Calculated properties

We ran r2SCAN+rVV10 on the reaction Si-N + HBr → Si-Br + H-N of one molecule with one Si-N bond in amorphous hydrogenated silicon carbonitride (a-SiCN:H) containing 39 at.% hydrogen (Si36N22C28H54 model) (single representative site, bond length 1.76 Å, nearest neighbors 1 H, 1 N and 2 C for the attacked Si and 3 Si for the leaving N, Si–N–Si angles of 106° and 117° with the breaking bond) (remark: not checked against measurements; the glass is a bond-switching model) and found that its energy of the pre-reaction complex relative to the gas-phase molecule and the bare glass is 0.33 eV. When Mg/Sn co-substituted wurtzite GaN with cation-site fractions of 25% Mg and 25% Sn (0 GPa, Ga24Mg12Sn12N48 quasirandom supercell, single configuration, one polar domain) is calculated with PBEsol (remark: the same calculation in r2SCAN+rVV10 missed its lab check; the gap is narrow, which makes responses unsure), the piezoelectric charge constant d33 is 6.3 pm/V, the piezoelectric charge constant d31 is -2.9 pm/V, the piezoelectric charge constant d15 is -5.2 pm/V and the thin-film piezoelectric coefficient d33,f along c, substrate-clamped is 4.40 pm/V. We ran r2SCAN + Boltzmann transport with a constant mean free path on KNa2 (P63/mmc) (r2SCAN structure) (remark: not checked against measurements; a lower, magnetic state may exist) and found that its transverse orbital magnetoresistance Δρ/ρ at Bλ = 100 T nm (averaged over three axes) is 4.8 %, its transverse orbital magnetoresistance Δρ/ρ at Bλ = 1000 T nm (averaged over three axes) is 91 %, its three-axis-averaged longitudinal orbital magnetoresistance at Bλ = 100 T·nm is 2.5 % and its three-axis-averaged longitudinal orbital magnetoresistance at Bλ = 1000 T·nm is 34 %. We ran rev-vdW-DF2//r2SCAN+rVV10 on the reaction Mo(CO)6 → Mo(CO)5* + CO* at a full inhibitor layer of bis(dimethylamino)dimethylsilane (bound by SiMe2(NMe2)2 → SiC4H12N* + C2H6N*; 1.3 per nm²), less one molecule per cell, on bare W(110) (1.48 nm² cell) (remark: not checked against measurements) and found that its ΔEr for forming the adsorbed products from the non-interacting reactants is -5.02 eV. We ran r2SCAN+rVV10 on the reaction [C2H3O2]* + HfCpCl3 → Cl* + [C2H3O2]Hf(C5H5)Cl2* (HfCpCl3 = trichloro(cyclopentadienyl)hafnium) at a full inhibitor layer of acetic acid (bound by AcOH → C2H3O2* + ½ H2; 7.6 per nm²) on bare Ru(0001) surface (lateral cell area: 1.57 nm²) and found that its Bader charge on the reacting Ru atom in the transition state is 0.08 e, its Bader charge on the reacting O atom in the transition state is -1.26 e, its Bader charge on the reacting Hf atom in the transition state is 2.42 e and its Bader charge on the reacting Cl atom in the transition state is -0.64 e. When the clean Ni(100) surface after uptake of 8.3 N atoms/nm² (lateral cell area of 0.96 nm²) is calculated with RPBE//r2SCAN+rVV10 (remark: its electronic state is in doubt; r2SCAN+rVV10 missed its lab check on level shifts), the Φ is 5.02 eV and the modification-induced work function change, ΔΦ is 0.24 eV. When the reaction [C5H7O2]* + Ru(tmm)(CO)3 → [C5H7O2]Ru(tmm)(CO)2* + CO (Ru(tmm)(CO)3 = tricarbonyl(trimethylenemethane)ruthenium) at a full inhibitor layer of acetylacetone (enol) (bound by Hacac → C5H7O2* + ½ H2; 2.7 per nm²) on bare Cu(111) surface (lateral cell area 1.48 nm², under 10 Pa of gas) is calculated with transition-state theory on rev-vdW-DF2//r2SCAN+rVV10 (remark: not checked against measurements; from a constrained structure, not a true saddle; with estimated vibrations), the lg(k/s⁻¹) for the reaction starting from the adsorbed state, 250 °C is -6.2. We ran HSE06 on r2SCAN+rVV10 geometries on a (-201)-cut slab of θ-Al2O3 (C2/m) with 4 cationic layers and vacuum on both sides (indexed with a = 11.8 Å, b = 2.9 Å, c = 5.6 Å, no adsorbates) (remark: not checked against measurements) and found that its energy of the crystal that it was cut from relative to the bulk α (corundum, R-3c) phase is 44.9 meV per cation. We ran HSE06 on r2SCAN geometries on an O atom (of a hydroxyl; neighbours In at 2.09 Å (which has 5 O), In at 2.19 Å (6 O); H at 0.985 Å; 0.98 Å from the defect) at interstitial H (charge +1; as a hydroxyl; nearest metals In at 2.5 Å, In at 2.7 Å, In at 2.7 Å, In at 2.9 Å and Ga at 2.9 Å) in a-InGaZnO (In:Ga:Zn = 3:2:1) (remark: such values missed their lab check; a learned potential made the glass; the sign means little, as η is near 1) and found that its ¹⁷O C_Q is 5.45 MHz and its ηQ is 0.79. When a Zn atom (bonded to 5 O at 2.00 to 2.20 Å) in InGaZnO4 in the amorphous state (defect-free quenched configuration #3) is calculated with r2SCAN (remark: such values missed their lab check; a learned potential made the glass), the ⁶⁷Zn quadrupole coupling constant (C_Q) is 10.5 MHz and the ηQ is 0.61. We ran r2SCAN+rVV10 on HfO2 (polar orthorhombic Pca2₁) doped with Lu on 6.25% of the cation sublattice and charge-balanced by vacancies on 1.56% of O sites (stress-free, Hf30Lu2O63 SQS supercell, one configuration) (remark: not checked against measurements) and found that its a is 5.238 Å, its b lattice parameter is 5.029 Å and its unit-cell dimension along the c axis is 5.067 Å. We ran PBEsol ΔSCF on r2SCAN+rVV10 geometries on a surface N atom (bonded to H and 3 Ga; level with the adsorbate-free surface's top heavy atom) beside reacted MeOH (split into CH3O (on Ga) and H (on N)) on clean GaN(10-10) slab (adsorbed at a surface density of 1.01 × 10¹⁴ per cm²) (remark: its lab check passed, but had no case like this; other products may be lower) and found that its N 1s binding energy (referenced to the vacuum level of the adsorbate-free surface, calibrated to one measured line) is 402.76 eV and its N 1s chemical shift referenced to the substrate's own N 1s line is 0.68 eV.